DFT results

a 5-atom In cluster on α-cristobalite SiO2(101) with 4.9 F per nm², unreacted with the surface
functional: rev-vdW-DF2
remark: the same calculation in r2SCAN+rVV10 missed its lab check
energy of the heaped or upright form less the flat-lying form: 0.02 eV

adsorbed antimony cluster of 4 atoms on clean α-Al2O3(0001), unreacted adsorbed state
functional: rev-vdW-DF2
remark: the same calculation in r2SCAN+rVV10 missed its lab check; the flat form isn't level
energy of the heaped or upright form less the flat-lying form: -0.38 eV

a 6-atom Ni cluster on TiN(111), with a full layer of O in the places of the next N, unreacted with the surface
functional: r2SCAN+rVV10
remark: this method missed its lab check; an idealized termination
energy of the heaped or upright form less the flat-lying form: -0.12 eV

cluster of 5 Ni atoms on W(110), unreacted adsorbed state
functional: RPBE
remark: the same calculation in r2SCAN+rVV10 missed its lab check
energy of the heaped or upright form less the flat-lying form: 1.30 eV

cluster of 4 Au atoms on Cu(100), unreacted adsorbed state
functional: r2SCAN+rVV10
remark: this method missed its lab check; a larger cell may hold a lower, longer shape
energy of the heaped or upright form less the flat-lying form: 1.08 eV

Cu_2 cluster on the clean TiC(100) surface, unreacted adsorbed state
functional: r2SCAN+rVV10
remark: this method missed its lab check
energy of the heaped or upright form less the flat-lying form: 1.21 eV

Mo3 adsorbed on single-layer 1T-SnS2, unreacted adsorbed state
functional: rev-vdW-DF2
remark: the same calculation in r2SCAN+rVV10 missed its lab check; a much lower form may have been missed; rests on an intact structure that is metastable against reacting with the surface; the flat form isn't level
energy of the heaped or upright form less the flat-lying form: 1.56 eV

Ru_6 cluster on the clean MgO(100) surface, unreacted adsorbed state
functional: r2SCAN+rVV10
remark: this method missed its lab check; the flat form isn't level
energy of the heaped or upright form less the flat-lying form: -2.42 eV